Randomly placed I atoms on Ta sites in Ta (Im-3m) (6.0 per 100 lattice sites) was studied in PBEsol, where its shortest I–I distance equals 3.25 angstrom, its shortest I–Ta distance equals 2.72 angstrom and its shortest Ta–Ta distance equals 2.69 angstrom.